Computed values

Task: estimate the r2SCAN+rVV10 result for LiInThCl6 (No. 163).
Answer: average Li Bader charge 0.92 e, average In Bader charge 0.85 e, average Th Bader charge 2.62 e and average Cl Bader charge -0.73 e

Task: estimate the r2SCAN+U result for GdCu3Fe4O12 (No. 204).
Answer: average Gd Bader charge 2.18 e, average Cu Bader charge 1.28 e, average Fe Bader charge 1.93 e and average O Bader charge -1.14 e

Q: What does DFT (r2SCAN) give for MoMnPd4 (No. 123)?
A: The average Mo Bader charge is 0.75 e, the average Mn Bader charge is 0.82 e and the average Pd Bader charge is -0.39 e.

Q: What does DFT (r2SCAN) give for V2Pd9Ag (No. 123)?
A: The average V Bader charge is 1.30 e, the average Pd Bader charge is -0.30 e and the average Ag Bader charge is 0.11 e.

Q: What does DFT (r2SCAN) give for MnFe3P2 (No. 26)?
A: The average Mn Bader charge is 0.86 e, the average Fe Bader charge is 0.31 e and the average P Bader charge is -0.89 e.

Q: What does DFT (r2SCAN) give for SrAu3Zn (I4mm)?
A: The average Sr Bader charge is 1.50 e, the average Au Bader charge is -0.64 e and the average Zn Bader charge is 0.41 e.

Task: estimate the DFT (r2SCAN) result for Hf3Mo2Au (No. 123).
Answer: average Hf Bader charge 1.23 e, average Mo Bader charge -1.10 e and average Au Bader charge -1.48 e

Task: estimate the DFT (r2SCAN) result for La5CoSn2 (No. 55).
Answer: average La Bader charge 1.12 e, average Co Bader charge -1.80 e and average Sn Bader charge -1.89 e

Q: What does r2SCAN+U give for BeMnSi2O6 (No. 15)?
A: The average Be Bader charge is 1.77 e, the average Mn Bader charge is 1.57 e, the average Si Bader charge is 3.34 e and the average O Bader charge is -1.67 e.

Q: What does r2SCAN+rVV10 give for NaUZrSe4 (Imma)?
A: The average Na Bader charge is 0.85 e, the average U Bader charge is 1.90 e, the average Zr Bader charge is 2.00 e and the average Se Bader charge is -1.19 e.

Q: What does r2SCAN+U+rVV10 give for RbNaMnBr4 (No. 11)?
A: The average Rb Bader charge is 0.86 e, the average Na Bader charge is 0.89 e, the average Mn Bader charge is 1.28 e and the average Br Bader charge is -0.76 e.

Task: estimate the DFT (r2SCAN) result for Ce3Y5N8 (R-3m).
Answer: average Ce Bader charge 1.81 e, average Y Bader charge 1.93 e and average N Bader charge -1.88 e

Task: estimate the r2SCAN+rVV10 result for CsHgTe (No. 71).
Answer: average Cs Bader charge 0.76 e, average Hg Bader charge -0.03 e and average Te Bader charge -0.73 e

Q: What does r2SCAN+rVV10 give for ZrTi2Se6 (No. 12)?
A: The average Zr Bader charge is 2.00 e, the average Ti Bader charge is 1.73 e and the average Se Bader charge is -0.91 e.

Task: estimate the DFT (r2SCAN) result for MgTi5N6 (No. 12).
Answer: average Mg Bader charge 1.72 e, average Ti Bader charge 1.88 e and average N Bader charge -1.86 e

Q: What does DFT (r2SCAN) give for LaY4S5 (No. 71)?
A: The average La Bader charge is 1.49 e, the average Y Bader charge is 1.74 e and the average S Bader charge is -1.69 e.